Calculated properties

Within GGA-PBEsol, ordered Sc0.8Ga0.2N (space group C2/m, No. 12) is found to have a unit cell dimension a of 5.442 angstrom, a b-axis length of 3.143 angstrom, a unit cell dimension c of 12.80 angstrom, a ρ_calc of 4.899 g/cc, a mean nearest-neighbour distance of 2.206 angstrom and an average distance from Ga to its 6 nearest neighbors of 2.163 angstrom. The point defect Ti_Mn in MnPtGa intermetallic (space group P63/mmc, No. 194) (8.33% Ti doping) was studied in DFT-LDA, where its unit cell dimension a equals 4.270 angstrom, its unit cell dimension c equals 5.232 angstrom, its average distance from the impurity site to the 14 nearest atoms equals 2.772 angstrom and its relative change in volume per atom equals 0.345 %. Within GGA-PBE, A15 V3Ga (space group Pm-3n) is found to have a unit cell dimension a of 4.786 angstrom. In experiments on it, a = 4.815 Å (Cr3Si type (A15)). Within GGA-PBEsol, N substituting for O (next to 3 In and 1 Zn) in CdZnIn4O8 (space group I-4m2) (1 in 16) is found to have a unit cell dimension a of 6.401 angstrom, a unit cell dimension c of 9.073 angstrom, an average distance from the impurity site to the 4 nearest atoms of 2.161 angstrom and a relative change in volume per atom of 0.298 %. Within GGA-PBE, TaNbCN (space group R3m) is found to have a unit cell dimension a of 3.152 angstrom and a unit cell dimension c of 15.52 angstrom. Within GGA-PBEsol, BeSiAs2 (space group R3m, No. 160) is found to have a unit cell dimension a of 3.772 angstrom, a unit cell dimension c of 18.38 angstrom, a ρ_calc of 4.113 g/cc, a mean nearest-neighbour distance of 2.266 angstrom and an average distance from As to its 4 nearest neighbors of 2.318 angstrom. Within GGA-PBE, the point defect Ga_Au in face-centered cubic gold (12.5% Ga doping) is found to have a unit cell dimension a of 4.148 angstrom, an average distance from the impurity site to the 12 nearest atoms of 2.933 angstrom and a relative change in volume per atom of -0.616 %. Within r2SCAN meta-GGA, the point defect Pt_Cu in Cu2Al3 intermetallic (space group P-3m1, No. 164) (substitution level 1/12) is found to have a unit cell dimension a of 4.123 angstrom, a unit cell dimension c of 4.985 angstrom, an average distance from the impurity site to the 11 nearest atoms of 2.642 angstrom and a relative change in volume per atom of 1.044 %. Within r2SCAN meta-GGA, the point defect C_N (site 3 of 4) in YInN2 (yttrium indium nitride) (space group Cmmm, No. 65) (6.25% C doping) is found to have a unit cell dimension a of 6.760 angstrom, a b-axis length of 13.48 angstrom, a unit cell dimension c of 4.847 angstrom, an average distance from the impurity site to the 6 nearest atoms of 2.406 angstrom and a relative change in volume per atom of 0.778 %. The point defect As_P in langasite-type Zn3Ba3P2TeO14 (substitution level 1/4) was studied in GGA-PBE, where its unit cell dimension a equals 8.668 angstrom, its unit cell dimension c equals 5.365 angstrom, its average distance from the impurity site to the 4 nearest atoms equals 1.723 angstrom and its relative change in volume per atom equals 1.258 %. Li substituting for Na (site 3 of 3) in Na3BiO4 (space group P2/c) (1 in 12) was studied in r2SCAN meta-GGA, where its unit cell dimension a equals 5.796 angstrom, its b-axis length equals 6.648 angstrom, its unit cell dimension c equals 5.645 angstrom, its average distance from the impurity site to the 6 nearest atoms equals 2.349 angstrom and its relative change in volume per atom equals -1.571 %. rock-salt aluminium antimonide was studied in GGA-PBEsol, where its unit cell dimension a equals 5.700 angstrom, its ρ_calc equals 5.335 g/cc, its mean nearest-neighbour distance equals 2.850 angstrom and its average distance from Al to its 6 nearest neighbors equals 2.850 angstrom. In experiments on AlSb (F-43m), the density is 4.26 g/cm³ (300 K).